First-principles data

We ran PBE+U on FeAs2F12 (I-42d) and found that its magnetic moment is 0.27 μB per atom.
When SrCo2As2 (I4/mmm) is calculated with PBEsol, the magnetic moment is 0.18 μB per atom.
When magnesium ferrite (MgFe2O4) (Fd-3m) is calculated with PBE+U (remark: not the ground state), the magnetic moment is 1.43 μB per atom. When it is measured, the saturation moment per atom is 0.157 μB (spinel, extrapolated to 0 K).
When VWSSe3 (P3m1) (+1% biaxial strain parallel to (0001)) is calculated with PBE+D3(BJ), the magnetic moment is 0.15 μB per atom.
We ran PBE on ScVZn2 (P4/mmm) and found that its magnetic moment is 0.39 μB per atom.
When Hf3Cr2Sn6 (Pmmn) is calculated with PBE, the magnetic moment is 0.46 μB per atom.
When WReS2Se2 (P-6m2) is calculated with optB88-vdW, the magnetic moment is 0.00 μB per atom.
When WNbIr2Co4 (Amm2) is calculated with r2SCAN (remark: doubtful), the magnetic moment is 0.35 μB per atom.
We ran LDA+U on α-bismuth iron oxide (at 5 GPa) and found that its magnetic moment is 0.00 μB per atom. Experiment gives BiFeO3 (perovskite) a saturation moment per atom of 0.01 μB (in a saturating field, 5 K, weak ferromagnetism of canted antiferromagnet, epitaxial film, SQUID magnetometry).
When Cu2SnGeO6 (R3) is calculated with mBJ, the magnetic moment is 0.20 μB per atom.
We ran PBE on BiSmCuO4 (I4mm) (+0.8% axial strain in the [100] direction) and found that its magnetic moment is 0.69 μB per atom.
When RhCo4Ni (Cm) (+3% biaxial strain parallel to (001)) is calculated with PW91, the magnetic moment is 1.40 μB per atom.
When Fe3O4 (Fd-3m) (+0.8% biaxial strain in the (110) plane) is calculated with PBEsol (remark: not the ground state), the magnetic moment is 0.86 μB per atom. Experimentally, unstrained Fe3O4 (inverse spinel, Fd-3m) has a saturation moment per atom of 0.586 μB (low temperature).
When nickel difluoride (NiF2) (R-3m) (at 3 GPa) is calculated with LDA, the magnetic moment is 0.67 μB per atom.
We ran r2SCAN on rock-salt holmium monophosphide (remark: not the ground state) and found that its magnetic moment is 1.99 μB per atom.
We ran LAK on CrMnPGe (Cm) (-3% uniaxial strain along [100], other dimensions held) (remark: doubtful) and found that its magnetic moment is 0.00 μB per atom.
We ran PBE on ScBi2FeO6 (R3) (-0.5% biaxial strain parallel to (0001)) and found that its magnetic moment is 0.50 μB per atom.
We ran WC on BaLaFe2O6 (Fm-3m) (-2% axial strain in the [111] direction) and found that its magnetic moment is 0.67 μB per atom.
When Fe4Co3Ni (Cmmm) (+1.5% axial strain in the [010] direction) is calculated with LDA (VWN), the magnetic moment is 2.09 μB per atom.
We ran AM05 on perovskite RbMnF3 (Pm-3m) (-1% biaxial strain in the (001) plane) and found that its magnetic moment is 0.00 μB per atom.
When RuRh (Pm-3m) is calculated with r2SCAN, the magnetic moment is 1.12 μB per atom.
When TiMoCo4 (R-3m) is calculated with r2SCAN (remark: doubtful), the magnetic moment is 1.06 μB per atom.
When Cs3CoO3 (P21/c) is calculated with r2SCAN, the magnetic moment is 0.57 μB per atom.
We ran PBE+U on AuCoSnF7 (Cmcm) and found that its magnetic moment is 0.00 μB per atom.